Calculated properties

crystal & symmetry & system & theory & remark & result & expt. \\
\hline
ordered Mg$_{0.2}$Cd$_{0.8}$Se$_{0.2}$Te$_{0.8}$ & R3m & - & r2SCAN & - & lattice constant a 4.570 Å; lattice constant c 55.88 Å; density 5.241 g/cm³; mean distance to the nearest neighbour 2.773 Å & - \\
CsKCa2Bi2 & P4mm & - & DD-RSH-CAM & - & onset of strong absorption (10 per μm) 2.469 eV; reflectance at 589 nm 26.13 %; refractive index at 589 nm 3.077; extinction coefficient at 589 nm 0.198; refractive index at 193 nm 1.050; extinction coefficient at 193 nm 1.241 & - \\
NbAg$_{3}$Se$_{2}$Te$_{2}$ & Fmm2 & in the unit cell of K$_{3}$NbSe$_{2}$Te$_{2}$ & PBEsol & - & hole mass (harmonic mean over directions) 0.706 m_e & - \\
CdSnO3 & R-3 & R-3 order with 62% unlike pairs & LDA & doubtful: it includes the strain energy of another functional's geometry & energy relative to the R-3 order with 25% unlike pairs 124.9 meV/atom & - \\
weberite-type Ag$_{2}$Te$_{2}$O$_{7}$ & - & +0.75% (001) biaxial strain & r2SCAN & - & volume 12.9 Å³/atom & - \\
V$_{2}$ZrC$_{2}$ & Immm & - & PBEsol+DMFT & - & calculated band gap 0.00 eV & - \\
Ba5SrTi4O14 & Amm2 & at 4.5 GPa & LAK & - & electron effective mass 0.70 m_e & - \\
PdRuHf$_{2}$P$_{2}$ & Fdd2 & - & PBEsol & - & volume 17.3 Å³/atom & - \\
delafossite PdCoO2 & R-3m & - & RPA@r2SCAN & - & formation energy -0.96 eV/atom & - \\
zirconium nitride & P-62m & - & r2SCAN & - & density 6.620 g/cm³; mean distance to the nearest neighbour 2.219 Å; lattice constant a 5.477 Å; lattice constant c 3.048 Å; mean distance from the N site to its 5 nearest neighbours 2.249 Å & ZrN (cubic, Fm-3m): density = 7.32 g/cm³ (293 K) \\
MnHf$_{2}$CrZr$_{2}$ & Cmcm & in the unit cell of Zr$_{2}$CrTi$_{2}$Mn & PBEsol & - & density of states within about 0.4 eV of the Fermi level 1.011 states/eV per atom; shear modulus (Hill average) 39.64 GPa; Young's modulus (Hill average) 111.5 GPa; Poisson's ratio (Hill average) 0.407; longitudinal speed of sound in a polycrystal 4.768 km/s; transverse speed of sound in a polycrystal 1.890 km/s & - \\
C$_{6}$H$_{4}$BClF$_{3}$AsO$_{2}$ & C2/c & - & r2SCAN+D3(BJ)-ATM & without LO-TO splitting & highest zone-center phonon 3701 cm-1 & - \\
Lu3PtAu2 & P4/mmm & - & HSE06 & without LO-TO splitting & highest zone-center phonon 133 cm-1 & - \\
ordered NaTa$_{0.5}$Nb$_{0.5}$O$_{3}$ & R3 & - & HSE06 & doubtful & hole mass (harmonic mean over directions) 3.081 m_e & - \\
Zr4VC3N2 & R-3m & - & r2SCAN & doubtful: it includes the strain energy of another functional's geometry & formation energy -1.34 eV/atom & - \\
Cd$_{3}$PbSeTe$_{3}$ & Pmm2 & +0.5% (001) biaxial strain & HSE06 & - & longest distance from Se to its first shell of neighbours 2.932 Å; strain normal to the (001) plane -0.692 % & - \\